First-principles data

langasite-type Ba3Ga3O14Si2Ta, Ge_Ga, on 1 of 6 sublattice sites; HISS; calculated widest band gap in the vicinity of the Fermi level 3.721 eV; calculated HOMO-LUMO energy gap ΔEHL 2.065 eV; total magnetic moment per cell 1 μB; max. atomic spin moment ms 0.191 μB
YSc2InN4 (Cmmm), Cd substituting for In, 1 in 6; DD-r2SCANH (remark: doubtful); total magnetic moment per cell 0.500 μB; max. atomic spin moment ms 0.088 μB
Al3Co3Cu2Ta (Amm2, #38); r2SCAN meta-GGA; formation enthalpy -0.1 eV/atom
Sr2MgS3 (P-3m1), (10-10) surface, 14.0 Å film; TASK; calculated Eg^dir 3.411 eV
Au3MoPd12 (P4/mmm, #123), neutral Au_Pd (site 4 of 5), 32-atom simulation cell; r2SCAN meta-GGA; electronic DOS in a window of about ±0.4 eV centered on the Fermi energy 0.988 states/eV per atom
AgAl3Cu3(11-20) (R3m, #160), t_film = 5.5 Å; DFT (PBEsol) (remark: doubtful: the cells may differ in a second way, such as a distortion that only some of them made, so their differences needn't come from the stated change); surface energy per unit area 1.3 J m⁻²
O6Ta2V(100) (P42/mnm, #136), t_film = 9.5 Å; sX-LDA (remark: not the ground state); net magnetization 0.3 μ_B/atom
Cr5Fe3(010) (Cmmm, #65), t_film = 3.9 Å; r2SCAN meta-GGA (remark: doubtful: the cells may be in different spin or electronic states, so their differences needn't come from the stated change); electronic DOS in a window of about ±0.2 eV centered on the Fermi energy 0.892 states/eV per atom; spin polarization near the Fermi level -30.96 %; max. atomic spin moment ms 2.897 μB